With SevenNet-0 (machine-learned potential), we obtain for a neutral Li vacancy defect (Vac_Li) (next to 8 Li) in cubic Li3Sb (lithium antimonide) (space group Fm-3m) (Li-rich case, periodic cell with 32 atoms) a defect formation energy of 0.6 eV.
Calculations on body-centered cubic gold with r2SCAN (remark: doubtful) yield a density of states within about 0.2 eV of the Fermi level of 0.264 states/eV per atom.
Calculations on P substituting for O (P_O) (next to 1 Si) in cubic Mg4SnSiO8 (space group F-43m) (dopant: P, 12.5%) with HSE06 (remark: doubtful) yield a computed widest gap near the Fermi level of 0.389 eV.
In the lab, AlCu (η2, C2/m) shows a formation enthalpy of -39.9 kJ/mol. Calculations on AlCu (space group C2/m) with r2SCAN+D3(BJ) (remark: doubtful: it includes the strain energy of another functional's geometry) yield an energy of formation of -0.1 eV per atom.
With SevenNet-0 (machine-learned potential), we obtain for the (11-20) surface of MgHgSeTe (space group R3m) (6.7 Å film) a surface energy of 0.2 J/m².
Calculations on trigonal In3AlTeSe3 (space group P3m1) with HSE06+D3(BJ) yield a computed band gap of 0.9 eV.
With PBEsol, we obtain for monoclinic AlGa2As3 (aluminum gallium arsenide) (space group Cm) a shear modulus (Hill average) of 41.83 GPa and a Young's modulus (Hill average) of 104.7 GPa.
With LDA, we obtain for a 2D sheet of Janus PtSSe (space group P3m1) (layer count 1) (remark: doubtful) an electron affinity of 5.1 eV.
Calculations on monoclinic Ru-Ni-Pt-Al compound Ru2NiPt3Al6 (space group Cm) with PET-OMat-S (machine-learned potential) yield a volume of 14 Å³ per atom.
Calculations on the (010) face of orthorhombic Hf2Ti2CN (space group Cmmm) (15.3 Å thin film) with PBE yield a work function of 3.5 eV.
With PBE+D3(BJ), we obtain for a 2D sheet of monoclinic Bi4Sb2Te9 (space group Cm) (2L) a computed band gap of 0.5 eV.
With TPSS, we obtain for a neutral W vacancy defect (Vac_W) (next to 6 Se) in trigonal ordered WS0.5Se1.5 (space group P3m1) (24-atom supercell, referenced to the pure elements) (remark: doubtful: it includes the strain energy of another functional's geometry) a defect formation energy of 4.7 eV.
Calculations on the (111) face of vacancy-ordered double perovskite cesium tellurium iodide (6.7 Å thin film) with PBEsol yield an electron affinity of 4.1 eV.
Experiment gives bulk WS2 (P63/mmc) a smallest direct gap of 1.98 eV (300 K, A exciton transition energy, exciton binding not added). With RPBE, we obtain for a 2D sheet of hexagonal WS2 (tungsten disulfide) (space group P63/mmc) (5L) a computed smallest direct gap of 1.904 eV.
With LDA, we obtain for TiNi5 (space group F-43m) a density of states within about 0.4 eV of the Fermi level of 1.056 states/eV per atom.
With PBEsol, we obtain for the (001) face of monoclinic ordered CoGe0.5Si0.5 (space group P21) (4.5 Å thin film) a work function of 4.7 eV.
With PBE, we obtain for a neutral B vacancy defect (Vac_B) in hexagonal LiBC (lithium borocarbide) (space group P63/mmc) (54-atom supercell) (remark: doubtful: the moment doesn't fit the electron count, so bands are partly filled on this k-mesh) a net spin moment of the cell of 0.555 μB and a largest spin moment on one atom of 0.086 μB.
Calculations on neutral antisite Sb on the Te sublattice (Sb_Te) (site 2 of 4) in hexagonal GST-147 (space group P-3m1) (36-atom supercell, referenced to the pure elements) with PBE+D2 (remark: doubtful: it includes the strain energy of another functional's geometry) yield a defect formation energy of 0.5 eV.
Calculations on rhombohedral Bi3AsAl4O12 (space group R3m) with MACE-MPA-0 (machine-learned potential) yield a volume of 12 Å³ per atom.
Calculations on RhAsI (space group P3m1) with r2SCAN (remark: doubtful: it includes the strain energy of another functional's geometry) yield an energy of formation of -0.3 eV per atom.
Calculations on a neutral Y vacancy in YScFe4 (space group F-43m) (24-atom cell) with PBEsol yield a density of states within about 0.4 eV of the Fermi level of 1.044 states/eV per atom, a spin polarisation near the Fermi level of -18.65 %, a net spin moment of the cell of 22.43 μB and a largest spin moment on one atom of 1.795 μB.
With PBE, we obtain for the (10-10) face of rhombohedral Ni-Fe compound NiFe (space group R-3m) (4.3 Å thin film) a computed band gap of 0.0 eV.
With PBEsol, we obtain for orthorhombic Co-Pd-Pt-Ni compound Co2Pd3PtNi2 (space group Amm2) a net moment of 0.8 μB per atom.
With PBE, we obtain for Hf substituting for Zr (Hf_Zr) (next to 6 C) in tetragonal Zr2CN (space group P4/mmm) (dopant: Hf, 8.33%) a density of states within about 0.4 eV of the Fermi level of 0.252 states/eV per atom.